{"formula": "Mg₂CoRhAs₂", "sg": "Ibam, #72", "xc": "r2SCAN", "maximum spin moment within an atomic sphere [μB]": 1.31}
{"formula": "Sr(NH2)2", "sg": "P21/c", "xc": "r2SCAN shifted to the HSE06 gap", "n(589 nm) at 35° from c": 1.64, "real part of the refractive index for E ∥ b at 589 nm": 1.64, "n(589 nm) at 15° from the a axis": 1.66}
{"formula": "AsSeI", "sg": "P2₁/c, #14", "xc": "HSE06", "calculated band gap [eV]": 2.0}
{"formula": "SrHPO₃·H₂O", "sg": "P2₁/c, #14", "xc": "r2SCAN+rVV10", "mh at 6° to [001] [m_e]": 5.1, "hole effective mass along b [m_e]": 8.8, "hole effective mass at 6° from the a* axis [m_e]": 31}
{"formula": "Cs₂NaRhH₆", "sg": "P3̄m1, #164", "xc": "r2SCAN shifted to the HSE06 gap", "optical absorption edge at 1 μm⁻¹ (direct transitions only) [eV]": 4.70, "calculated absorption edge offset above Eg [eV]": 0.29, "optical absorption edge at 10 μm⁻¹ (direct transitions only) [eV]": 5.20, "α_direct at λ = 589 nm [per μm]": 0.00, "limiting efficiency of a 0.5-micrometre-thick solar cell based on the direct absorption spectrum [%]": 0.0}
{"formula": "RbSF₅", "sg": "Pnma, #62", "xc": "r2SCAN", "avg. Bader charge (Rb) [e]": 0.94, "avg. Bader charge (S) [e]": 2.38, "avg. Bader charge (F) [e]": -0.66}
{"formula": "CaPb₂S₃", "sg": "Immm, #71", "xc": "r2SCAN+rVV10", "electron band mass [m_e]": 0.33}
{"formula": "NdScSb", "sg": "I4/mmm, #139", "xc": "r2SCAN+rVV10", "total magnetic moment μ_tot excluding 4f electrons [μB per formula unit]": 0.00}
{"formula": "LaRu₄B₄", "sg": "P4₂/n, #86", "xc": "r2SCAN", "interband part of Im ε(ω) at a photon energy of 0.5 eV": 28, "interband part of Im ε(ω) at a photon energy of 0.75 eV": 21, "interband part of Im ε(ω) at a photon energy of 1 eV": 30, "interband part of Im ε(ω) at a photon energy of 1.25 eV": 28, "interband part of Im ε(ω) at a photon energy of 1.5 eV": 22, "interband part of Im ε(ω) at a photon energy of 2 eV": 24}
{"formula": "NaLiTi₃O₇", "sg": "Fmmm, #69", "xc": "r2SCAN", "E_hull [meV per atom]": 0.0, "cohesive energy [eV/atom]": 6.12, "density ρ [g/cm^3]": 3.60, "expt.": "density = 3.577 g/cm³ (orthorhombic Fmmm, X-ray diffraction)"}
{"formula": "AgBiMo₄O₁₄", "sg": "I4, #79", "xc": "r2SCAN", "electron effective mass for density of states calculations [m_e]": 5.6, "Nc at 300 K [cm^-3]": 3.3e+20, "CB1–CB2 separation [eV]": 0.08, "valence band DOS mass [m_e]": 27, "effective valence band density of states (300 K) [cm^-3]": 3.5e+21, "splitting of the top two valence bands [eV]": 0.24}
{"formula": "La₄Sb₂AsN₂", "sg": "C2/m, #12", "xc": "r2SCAN+rVV10", "optical dielectric constant (real part, 633 nm)": 7.5, "imaginary permittivity ε″ at 633 nm": 4.1}